crystal, space group, case, functional, remark, result
α-cristobalite SiO2(101) slab bearing 4.9 single silanols (≡Si-OH) per square nanometer of surface, -, "band of the symmetric Si-N stretch of N bonded to two C and Si (mixed with the Si-C stretch of CH3 bonded to Si; symmetric N-C stretch of CH3 bonded to N; one mode per cell) at the reacting site after the step O-H* + SiMe2(NMe2)2 → O-SiMe(NMe2)2* + CH4, 1.6 nm² cell", DFT (PBEsol), "not checked against measurements; the product may have lower forms; less sure, as it couples to atoms that were held", "infrared intensity (per cell, field normal to the surface) 0.3 km/mol"
magnesium at the coincidence-site-lattice interface between copper (111) and tantalum-terminated rock-salt TaN(111), -, "one solute atom per 0.72 nm², matched at 13:9 surface cells, rotated by 13.9°, TaN strained by -2.3% and -2.3%", RPBE, "not checked against measurements; an idealized interface, with no sites tried inside the TaN; the partner has distorted", segregation energy from a substitutional site in bulk Cu (negative if bound) (most stable site) -0.20 eV
tungsten mononitride, Pm-3m, "O_i diffusion, at rest O takes a site of N and pushes that atom out", r²SCAN+rVV10 on rescaled r²SCAN geometries, "not checked against measurements; the lowest interstitial has a host atom off its site, which may take a high barrier to reach; in the undisturbed crystal it would dissolve less, bind to vacancies much more strongly and perhaps move faster; the barrier for three-dimensional diffusion is at rougher settings; one hop wasn't confirmed by a DFT saddle, so a barrier may be higher; a lower path may have been missed; reaching this path from the most stable site may cost more", migration barrier for diffusion in three dimensions (without zero-point energy) 5.85 eV; migration barrier for diffusion in three dimensions (with zero-point energy from r2SCAN) 5.84 eV
a-In-Zn-O (cation ratio In:Zn = 1:2), -, "O atom (neighbours Zn at 1.98 Å (which has 4 O), Zn at 1.99 Å (4 O), Zn at 2.02 Å (4 O), In at 2.15 Å (5 O)), defect-free, quenched sample 4, 1 eV broadening, energy scale calibrated to ZnO's measured peak", LAK with a full core hole on r²SCAN geometries, such values missed their lab check; a learned potential made the glass, onset of the O K-edge absorption (where the cross-section reaches 0.25 Mb) 531.83 eV; centroid of the O K-edge absorption (over 528 to 548 eV) 538.06 eV; peak energy of the O K-edge absorption (the only peak) 535.6 eV
the gas-phase ion-pair formation e⁻ + CrO2Et2 → CrO2Et⁻ (rearranged) + C2H5⁺ + e⁻, -, -, B2GP-PLYP-D3(BJ)//ωB97X-D3(BJ), not checked against measurements; the double hybrid and the other functionals disagree, thermochemical threshold energy at 0 K 8.88 eV
Ir(hfac)(CO)2 adsorbed on Ir(211) precovered with 1.1 hfac per nm², -, "1.82 nm² cell, hfac: hexafluoroacetylacetonate", rev-vdW-DF2, -, net Bader charge on the adsorbate -0.79 e; work function change on adsorption 0.22 eV; highest harmonic wavenumber of the adsorbate 3055 cm-1
wurtzite AlN, P63mc, "Ca on Al's site next to a vacancy of N, charge +1, spin 1/2, about Cs symmetry, nucleus: N with 4 Al at 1.85 to 1.93 Å, 1.85 Å from the atom with the most spin, mean of 2 alike", HSE06 hybrid DFT, -, isotropic ¹⁴N hyperfine coupling a 4.94 MHz; axial ¹⁴N hyperfine coupling b (A∥ = a + 2b) 1.05 MHz; quadrupole coupling eQVzz/h of ¹⁴N 0.57 MHz; field-gradient asymmetry η 0.57; net spin on the atom (in its Voronoi cell) 0.020 electrons; net s spin on the atom (in its PAW sphere) 0.002 electrons
a-Ga-Zn-O (cation ratio Ga:Zn = 1:2), -, "O atom (bonded to 1 Ga and 3 Zn at 1.85 to 2.20 Å), defect-free, quenched sample 6", r2SCAN meta-GGA, such values missed their lab check; a learned potential made the glass, quadrupole coupling C_Q of ¹⁷O -2.82 MHz; field-gradient asymmetry η 0.69
Sb replacing Si at the Ti-terminated TiN(111)/C54 TiSi2(001) coincidence interface, -, "one solute atom per 1.38 nm², matched at 7:19 surface cells, rotated by 4.2°, TiN strained by -3.1% and -3.6%, with a the shortest axis and c the longest", RPBE, "the same calculation in r2SCAN missed its lab check; an idealized interface, with no sites tried inside the TiN; the host has moments that may be an artifact; the interface was relaxed in a higher electronic state; the conductor would break within itself first", Rice-Wang change in the work of separation per solute atom (negative if embrittling) (solute on the TiSi2 fracture surface) -1.02 eV
Si-N cleavage reaction in silicon nitride wet etching by aqueous HF2⁻ (model cluster Si(NH2)3-NH2), -, "no further explicit waters, etchant at 1 mol/L, associative path", LC-ωPBE-D3(BJ)/SMD//B3LYP-D4, "this method missed its lab check; with so few waters the separated reactants lie too high, so the etchant seems too reactive", "Gibbs energy of the reactant complex relative to the separated reactants (25 °C) 24.7 kJ/mol; Gibbs energy of the first transition state relative to the separated reactants (Si-F forms, 25 °C) 70.3 kJ/mol; Gibbs energy of the first intermediate relative to the separated reactants (adduct, 25 °C) 7.8 kJ/mol; Gibbs energy of the second intermediate relative to the separated reactants (adduct, 25 °C) 8.3 kJ/mol; Gibbs energy of the second transition state relative to the separated reactants (Si-N breaks, 25 °C) 37.5 kJ/mol; Gibbs energy of the product complex relative to the separated reactants (25 °C) -27.0 kJ/mol"
fluorinated m-HfO2(001) with 7.6 bridging F/nm², -, "surface Hf atom (bonded to 4 O and 2 F, and to N of the adsorbate; 0.9 Å below the adsorbate-free surface's top heavy atom; one of 2 alike) beside intact adsorbed Hf(NMe2)4, coverage 0.95 per nm²", r²SCAN on r²SCAN+rVV10 geometries, "one of several forms of this termination; the surface is metastable, as it has a lower form", "Bader charge of Hf (ground state) 2.65 e; Bader charge of Hf (with the core hole, counting its charge) 2.78 e; range of the initial-state Hf 4f7/2 shifts over the like atoms (highest less lowest) 0.28 eV"
clean Ti(0001), -, "etch step CH3Cl(g) → CH3 (on 3 Ti) + Cl (on 3 Ti) (CH3Cl breaking its C-Cl bond), 1.19 nm² cell", r²SCAN+rVV10, r2SCAN+rVV10's magnetism here may be an artefact, zero-point correction to the adsorption energy before reaction 0.02 eV; zero-point correction to the reaction energy (from the separated reactants to the product) -0.05 eV
amorphous In-Ga oxide (In:Ga = 1:5), -, "O atom (neighbours Ga at 1.83 Å (which has 4 O), Ga at 1.86 Å (4 O), In at 2.27 Å (5 O); 3.31 Å from the defect) at an O vacancy (charge 0; the missing O was bonded to 3 Ga; nearest metals Ga at 1.7 Å, Ga at 2.2 Å, Ga at 2.2 Å, Ga at 3.4 Å and Ga at 3.5 Å), 1 eV broadening, energy scale calibrated to ZnO's measured peak", r²SCAN with a full core hole, such values missed their lab check; a learned potential made the glass; includes a lasting rearrangement of the glass, onset of the O K-edge absorption (where the cross-section reaches 0.25 Mb) 532.44 eV; centroid of the O K-edge absorption (over 528 to 548 eV) 538.60 eV; peak energy of the O K-edge absorption (1st of 4 peaks) 534.1 eV; peak energy of the O K-edge absorption (2nd of 4 peaks) 536.4 eV; peak energy of the O K-edge absorption (3rd of 4 peaks) 540.0 eV; peak energy of the O K-edge absorption (4th of 4 peaks) 545.0 eV
amorphous Ga-Zn oxide (Ga:Zn = 2:1), -, "O atom (bonded to 3 Ga; 3.80 Å from the defect) at interstitial H (charge -1; as a hydroxyl; nearest metals Ga at 2.4 Å, Ga at 2.6 Å, Ga at 2.9 Å, Zn at 3.0 Å and Ga at 3.1 Å)", HSE06 on r²SCAN geometries, such values missed their lab check; a learned potential made the glass; metals trap two of the electrons, quadrupole coupling C_Q of ¹⁷O 6.06 MHz
heavily lead-doped Si3Ge (P-4m2) with 4.17% silicon-site substitution (1.5×10²¹ cm⁻³), -, "ordered alloy, periodic array of neutral dopants, site beside 2 Si and 2 Ge, at the undoped r2SCAN lattice, site symmetry mm2, no spin-orbit coupling", LAK on r²SCAN geometries, "not checked against measurements; another form is close in energy, and other methods may prefer it", shift on doping of the lowest level into which the valence band edge splits 0.108 eV; spectral weight of the lowest level into which the valence band edge splits 46 %; shift on doping of the second-lowest level into which the valence band edge splits 0.162 eV; spectral weight of the second-lowest level into which the valence band edge splits 45 %
surface reaction CHCHCCHCHC_ads → CHCCHCHC_ads + CH_ads over Pt(111), -, -, harmonic transition-state theory on r²SCAN+rVV10//rev-vdW-DF2, the same calculation in rev-vdW-DF2 missed its lab check on barriers, "log10 of the forward rate constant in s⁻¹ (200 °C) 3.3; log10 of the forward rate constant in s⁻¹ (300 °C) 5.0; log10 of the forward rate constant in s⁻¹ (400 °C) 6.2; log10 of the backward rate constant in s⁻¹ (300 °C, per site at unit coverages) 1.2"
vitreous La2Si2O7, -, "one triplet O2 molecule, at one cell's bottleneck, centred 1.36 Å from the nearest atom of the undisturbed glass, closest contact O to O 2.51 Å", PBE0-D3(BJ) on r²SCAN+rVV10 geometries, not checked against measurements; a learned potential made the glass; bonds of the glass change; the search can miss sites where the gas takes an electron or reacts; a lower path may be missing, "barrier to permeation (highest point of the easiest path through the glass, relative to the free gas) 2.87 eV; barrier to diffusion (highest point of the easiest path through the glass, relative to the lowest site) 2.79 eV"
zinc blende ZnS, -, As atom occupying a Zn lattice site, DD-RSH-CAM, -, transition level above valence band (+1/0) 2.43 eV; transition level below conduction band (+1/0) 1.66 eV; transition level above valence band (0/-1) 3.15 eV; transition level below conduction band (0/-1) 0.94 eV
the reaction HCHO* → CH2* + O* on Ru(0001) precovered with 1.9 (MeCp) per nm², -, 1.59 nm² cell, rev-vdW-DF2, this method missed its lab check on clean surfaces' barriers; any barrier to entering the layer is left out, energy of the transition state relative to the gas-phase reactant -0.60 eV
dissociation of adsorbed (CH3)3CNH2 into adsorbed (CH3)3CNH and H on Mo(110) at an EtCp precoverage of 2.3 nm⁻², -, 1.75 nm² cell, RPBE//rev-vdW-DF2, any barrier to entering the layer is left out, energy of the transition state relative to the gas-phase reactant 1.69 eV
interstitial O near the interface of amorphous Al2O3 on amorphous SiO2, -, "2.7 Å into the amorphous Al2O3 from interface 1, bonded to 1 Al + 1 Si at charge 0, bonded to 3 Al at charge -2", HSE06 hybrid DFT, one site in one model; includes a wider rearrangement of the stack; the defect moves or rebonds away from this site; not converged with the cell's size; this method missed its lab check; includes rebonding, mass-weighted displacement ΔQ between the charge states (0/-2) 24.3 amu^½ Å
a-In-Zn-O (cation ratio In:Zn = 2:1), -, "O atom (bonded to 3 In and 1 Zn; 3.90 Å from the defect) at an O vacancy holding two H (charge 0; as two H on metals; the missing O was bonded to 4 In; nearest metals In at 1.9 Å, In at 2.1 Å, In at 2.4 Å, In at 2.6 Å and In at 3.4 Å)", r2SCAN meta-GGA, not checked against measurements; a learned potential made the glass; with the core hole its sign may differ, initial-state O 1s binding-energy shift (relative to its element's mean in the defect-free film) -0.18 eV; initial-state O 1s binding-energy shift (relative to the same atom without the defect) -0.12 eV
silicon dangling bond back-bonded to three nitrogen atoms near the interface of Si3N4 on polar GaN faces, -, "1.0 Å into the amorphous Si3N4 from interface 2, the N face, (000-1), of GaN against Si3N4, total charge 0, reaction: Si• + HF → Si-F + H", RPBE, one path at one site in one model; not checked against measurements, reaction energy from separated reactants to separated products -0.23 eV
diamond cubic elemental silicon, Fd-3m, "pair made of Te at a substitutional site and S at a substitutional site, net spin 1 μB at charge +1 and 0 μB at charge 0", DD-r²SCAN, depends on the cell's size; such values missed their lab check, emission width at 0 K (electron capture at charge +1) 0.03 eV; emission width at 0 K (hole capture at charge 0) 0.04 eV
Al(CH3)3 adsorbed on Al/Ni-terminated NiAl(110) precovered with 1.2 iPr-dad per nm², -, "1.64 nm² cell, iPr-dad: 1,4-diisopropyl-1,4-diazabutadiene", rev-vdW-DF2, this method missed its lab check on clean surfaces; the clean surface's cell may differ in width, change in adsorption energy from the clean surface (positive if weaker) -0.11 eV
m-zirconium(IV) oxide, -, "pair made of a Ta atom occupying a Zr lattice site and a Sc atom occupying a Zr lattice site, charge 0, atom: O with 1 Ta at 2.04 Å, 2 Zr at 2.16 to 2.27 Å and 1 Sc at 2.39 Å, 2.0 Å from the defect", HSE06 ΔSCF on r²SCAN geometries, such values missed their lab check, core-level O 1s binding-energy shift (relative to the same site in the perfect crystal) 0.05 eV; core-level O 1s binding-energy shift (relative to the mean over O's sites in the perfect crystal) 0.30 eV
surface obtained by adding 1.6 HF units per nm² to clean Ge(100) with p(2×2) dimer buckling, -, "recoil ejection of H from the surface, kick along the outward normal to the H atom, which has 1 H-Ge bond to the surface and lies 0.15 Å below the highest atom, 1.28 nm² cell at 0 K", RPBE on r²SCAN geometries, the same calculation in r2SCAN missed its lab check on differences between elements' cohesive energies, frozen-atom removal energy (to take neutral H far away with every atom frozen) 2.91 eV
TiAlN2, I41/amd, "migration of the Ga_N–V_N pair, an ordered alloy", RPBE on r²SCAN geometries, the same calculation in r2SCAN missed its lab check; diffusion in real samples may be far faster, activation energy of diffusion with equilibrium vacancies (against N2) 5.53 eV
reaction Rh(cod)(Cp)* + O* → Rh(cod)* + cyclo[CH(O)CHCHCHCH]* on Rh(100), -, "cod: 1,5-cyclooctadiene", rev-vdW-DF2, this method puts whole depositions too far uphill, reaction energy (each species adsorbed separately) -1.74 eV
(110) ZnF2 surface, -, "ligand transfer F* + SiCl2(CH3)2 → Cl* + SiFCl(CH3)2, which hands Cl to a top Zn atom (originally bonded to 5 F), 1.65 nm² cell", r²SCAN+rVV10, not checked against measurements, energy of the most strongly bound state found (relative to the separated reactants) -1.99 eV; reaction energy (from the most strongly bound state found to the separated products) 1.27 eV
SiH3N(CH3)2(a) → SiH2N(CH3)2(a) + H(a) on Si-terminated t-MoSi2(112) predosed to a coverage of 6.5 Br atoms/nm², -, 1.24 nm² cell, rev-vdW-DF2, this method missed its lab check on clean surfaces' barriers; the layer has a lower arrangement that the search missed; the surface itself rearranges, "energy of the transition state relative to the gas-phase reactant 0.59 eV; energy of the transition state less that on the clean surface, both relative to the gas 1.46 eV"
near-interface germanium interstitial in HfO2/SiO2/strained Si0.75Ge0.25(001) (lattice-matched in plane to Si), -, "0.9 Å into the Si0.75Ge0.25 from interface 4, the lower (001) face of Si0.75Ge0.25 against SiO2, bonded to 3 O at charge +2, bonded to 2 Si at charge -1", HISS, one site in one model; one charge is only metastable; the same calculation in HSE06 missed its lab check, transition level above valence band of Si0.75Ge0.25 (0/-1) 1.94 eV